First-principles data

crystal	space group	theory	result
Y2Mg3Ag4	P-3m1, no. 164	DFT (r2SCAN)	N(E_F) 0.61 per eV per atom
ZnCo3Fe8O16	P-4m2, no. 115	r2SCAN+U	effective density of states for holes at T = 300 K 6.3e+19 cm⁻³; energy separation to the next valence band of the same spin 0.00 eV; magnitude of the VBM offset between spin channels 0.87 eV
C12H26Cl2N2O4Pd	P-1, no. 2	r2SCAN+rVV10	distance to the convex hull 202 meV/atom; cohesive energy per atom 4.18 eV/atom; volumetric mass density 1.90 g/cm³
YCuGe	P63/mmc	DFT (r2SCAN)	interband part of Im ε(ω) at a photon energy of 3 eV 8.5; interband part of Im ε(ω) at a photon energy of 5 eV 9.6